## Al(CH3)2Cl/Al3Ti(110) (Al termination, CH3CH(CH3)O precoverage 3.6 nm⁻²), cell cross-section 1.4 nm^2
rev-vdW-DF2 results
remark: the layer rearranges into a higher form than its reference, and a lower one may exist; an adsorbed state may be short-lived
closest Cl(ads)–Al(surf) contact: 2.52 Å
longest aluminum-carbon bond length in the adsorbate: 1.99 Å
d(Al–Cl) in the adsorbate: 2.31 Å

## AlCl3 adsorbed on Al/Sc-terminated Al3Sc(111) precovered with 5.2 I per nm², 1.16 nm² cell
rev-vdW-DF2 results
closest Cl(ads)–Al(surf) contact: 2.81 Å
longest aluminum-chlorine bond length in the adsorbate: 2.20 Å